Computed values

WRu<sub>2</sub>In in #123; r2SCAN; density: 13.21 g/cm³; mean distance to the nearest neighbour: 2.702 Å; lattice constant a: 2.994 Å; lattice constant c: 7.026 Å; mean distance from the In site to its 8 nearest neighbours: 2.856 Å
Ba2CaZnC4O12 in Pm; r2SCAN; density: 4.077 g/cm³; mean distance to the nearest neighbour: 1.515 Å; lattice constant a: 6.653 Å; lattice constant b: 5.104 Å; lattice constant c: 7.818 Å; β of the conventional cell: 107.9 °
La<sub>3</sub>YAg<sub>4</sub>Te<sub>8</sub> in #1; HSE06; density: 6.274 g/cm³; mean distance to the nearest neighbour: 2.942 Å; lattice constant a: 4.790 Å; lattice constant b: 7.229 Å; lattice constant c: 14.96 Å; mean distance from Y to its 9 nearest neighbours: 3.338 Å
Sn3S2SeTe3 in R3; rVV10; density: 5.652 g/cm³; mean distance to the nearest neighbour: 2.811 Å; lattice constant a: 6.920 Å; lattice constant c: 18.75 Å; mean distance from the Sn site to its 6 nearest neighbours: 2.873 Å